First-principles data

defect chalcopyrite CdAl2S4 (I-4) was studied in r2SCAN, where its shear modulus equals 23 GPa and its modulus of elasticity equals 59 GPa. NbPtGa (F-43m) was studied in r2SCAN with the gap of HSE06, with independent particles, where its k (film, λ = 365 nm) equals 3.82 and its n_film(365 nm) equals 2.06. the tungsten ruthenium phosphide W₃RuP₄ (Pm, no. 6) was studied in r2SCAN, where its atomic volume equals 14.3 A^3/atom. Within r2SCAN, the tin oxide Sn₅O₈ (P4₂/m, no. 84) is found to have a formation energy of -1.68 eV/atom.